DFT results

compound & case & functional & remark & shortest distance from the molecule's Cl to an inhibitor's H [Å] & height of the precursor's Mo relative to the undisturbed layer's topmost non-H atom [Å] & net Bader charge of the adsorbed molecule [e] \\
\hline
bare W(110) & MoCl5 adsorbed on a full inhibitor layer of p-toluidine (bound by toluidine → C7H8N* + ½ H2; 2.0 per nm²), 1.48 nm² cell & r²SCAN+rVV10 & the adsorbed precursor is ionized, so this holds only at about one per cell & 2.10 & 2.9 & -1.10 \\